monoclinic hafnium oxide in P2₁/c, Nᵢ, M_tot = 0 μ_B at q = -1, M_tot = 1 μ_B at q = -2 by HISS (remark: a lower electronic state was found; one charge is never the lowest (negative U); one vibration describes it poorly; the host also self-traps holes; such values missed their lab check) => FWHM at 0 K of the luminescence from hole capture by a centre of charge -2 0.58 eV